compound, symmetry, system, method, remark, result
body-centered cubic Mo(211) covered by a thin melt-quenched TiN overlayer, -, "areal atomic density of layer 44 nm⁻², 2 samples averaged, 146 Å² periodic surface cell", r2SCAN, a learned potential made the layer, "d(Mo–N), mean over bonds between added atoms and substrate 2.13 Å; d(Mo–Ti), mean over bonds between added atoms and substrate 3.01 Å"
elementary step Ir(CH2CHCH2)* + * → Ir(CH2CHCH)* + H* on Ir(211), -, -, rev-vdW-DF2, this method missed its lab check, activation barrier relative to the adsorbed reactant 0.49 eV
alpha-quartz SiO2, -, "hydrogen interstitial, N↑ − N↓ equivalent to 0 μB at q = +1 and 1 μB at q = 0", HSE06, "one charge is never the lowest (negative U); the carrier changes its orbital on the way; one vibration describes it poorly; such barriers missed their lab check, and real ones can be far lower", "classical hole-capture energy barrier from the crossing of the configuration-coordinate curves, initial charge 0 0.04 eV"
non-crystalline In-Ga oxide of metal composition In:Ga = 1:5, -, "H atom (neighbours Ga at 1.84 Å (which has 5 O); nearest O at 2.57 and 2.64 Å; H at 0.884 Å) at an O vacancy holding two H (charge +1; as H2; the missing O was bonded to 3 Ga; nearest metals Ga at 2.2 Å, Ga at 2.2 Å, Ga at 2.5 Å, In at 3.5 Å and Ga at 3.7 Å)", r2SCAN, a learned potential made the glass; it may ionize in a larger cell; this form is never the stable one in HSE06, s-orbital spin population in the atom's PAW sphere 0.043 electrons
aqueous hydrolysis of the silicon–nitrogen bond by H2O in silicon nitride modeled as the Si(OH)3-NH2 cluster, -, "pure water, 6 explicit water molecules added, associative alternative to the lowest pathway identified", ωB97M-V/C-PCM//B3LYP-D4, this method missed its lab check; ωB97M-V's Si-N barriers are far below those from measured etch rates, Gibbs free energy barrier at 25 °C (largest rise from the reactants or any preceding minimum) 62.7 kJ/mol
WC, P-6m2, "Mo solute, rich conditions defined by equilibrium with the elemental solids or by vacancy formation energies falling to zero, other intermetallic or compound phases disregarded", RPBE on r2SCAN geometries, the same calculation in r2SCAN missed its lab check, "equilibrium Ea for W-vacancy-assisted diffusion from the ground-state site, W-rich 9.85 eV; equilibrium Ea for W-vacancy-assisted diffusion from the ground-state site, C-rich 9.45 eV"
clean Si0.5Ge0.5(001)-2×1, -, "band of the antisymmetric Si-Cl stretch of Cl bonded to Si (one mode per cell) at the reacting site after the step SiH2Cl2(g) → SiHCl2* + H* (at the two atoms of one dimer (bare Si and bare Si)), 2.5 nm² cell", PBEsol, the product may have lower forms, mean bond length ⟨r⟩ of the stretching bonds 2.061 Å
low-density amorphous InGaZnO4 (5.53 g/cm³), -, "O atom (bonded to 1 In, 1 Ga and 1 Zn at 1.84 to 2.18 Å), defect-free quenched configuration #5", r2SCAN, "such values missed their lab check; a learned potential made the glass; the sign means little, as η is near 1", ¹⁷O quadrupole coupling C_Q (eQV_zz/h) -3.35 MHz; quadrupole asymmetry parameter η 0.99
a shorted capacitor of wurtzite Al0.67Sc0.33N (0001) between Ir-ended IrAl(001) electrodes, -, "8 cation planes thick, ordered alloy with zigzag chains of the rarer cation, CsCl-type IrAl strained to fit the film, abrupt single-domain model", TASK on r2SCAN+rVV10 geometries, the same calculation in HSE06 missed its lab check; the electrode is strained by up to 5.7%, electron injection barrier at the electrode from which the polarization points away 2.18 eV; Φn (P pointing toward the interface) 1.67 eV; hole injection barrier at the electrode from which the polarization points away 1.64 eV; Schottky barrier for holes ΦBp (P toward the contact) 2.15 eV
the reaction Rh(hfac)(CO)2* → Rh(CO)2* + hfac* on Rh(111), -, hfac: hexafluoroacetylacetonate, RPBE//rev-vdW-DF2, -, activation barrier relative to the adsorbed reactant 0.88 eV; transition-state energy relative to the gas-phase reactant 0.47 eV
P42/nmc Hf0.5Zr0.5O2 containing 6.25 cation% Ge and non-compensating O vacancies on 1.56% of the O sublattice, -, "no applied stress, one SQS realization with cell contents Hf15Zr15Ge2O63", HSE06, "not checked against measurements; the tetragonal cell is distorted, and is tetragonal only on average", minimum pseudocubic lattice parameter 5.072 Å; intermediate axis length of the pseudocubic unit cell 5.085 Å; longest pseudocubic lattice constant 5.199 Å
gas-phase reaction Mg(iPr)Cl → MgCl + iPr, -, -, PBE0-D3(BJ), not checked against measurements, BDE_298 195.6 kJ/mol; reaction entropy at 298 K and 1 bar 161 J/(mol K)
gaseous Al(tBu)2, -, name: bis(tert-butyl)aluminium, ωB97M-V//ωB97X-D3(BJ), -, aluminum 3p content of the orbital containing the added electron in the relaxed negative ion 46 %; aluminum 3s content of the orbital containing the added electron in the relaxed negative ion 27 %; carbon 2p content of the orbital containing the added electron in the relaxed negative ion 14 %; hydrogen 1s content of the orbital containing the added electron in the relaxed negative ion 4 %; proportion of the added electron's orbital lying outside the occupied shells of the free atoms at the optimized anion geometry 5 %; r_rms of the extra electron's orbital in the relaxed anion 2.2 Å
diamond cubic Si, Fd-3m, "Au on Si's site next to C on Si's site, charge -1, spin 1, about C3v symmetry, nucleus: Si with 4 Si at 2.35 to 2.37 Å, 3.82 Å from the atom with the most spin, mean of 6 alike", PBEsol on HSE06 geometries, the isotropic part lacks core polarization, A_iso(²⁹Si) -10.7 MHz; ²⁹Si dipolar hyperfine coupling T (A∥ = a_iso + 2T) -1.73 MHz
"thermal ALD of Ru on Ru(0001) from Ru(CH2CHCH2)2(cod), then O2, then CH3OH", -, "doses: 10 Pa for 2 s then 100 Pa for 10 s then 100 Pa for 10 s, with 5 s purges, cod: 1,5-cyclooctadiene", a mean-field microkinetic model on RPBE//rev-vdW-DF2 (worse than guessing on published processes), "this model missed its lab check; the model has no sink for the precursor's carbon, so any that stays limits growth; no growth of Ru, with solid RuO2 favoured; that may be false, as this functional puts deposition too far uphill", net per-cycle Ru growth at 100 °C 0.00 atoms/nm²; net per-cycle Ru growth at 200 °C 0.00 atoms/nm²; net per-cycle Ru growth at 300 °C -0.024 atoms/nm²
bis(1-dimethylamino-2-propoxo)nickel adsorbed on bare Cu(111), -, "molecular adsorption, coverage 0.67 nm⁻²", vdW-DF2, "the same calculation in r2SCAN+rVV10 missed its lab check; partly dissociated, with a bond stretched by over 18%", Ead (negative values indicate attraction to the surface) -1.08 eV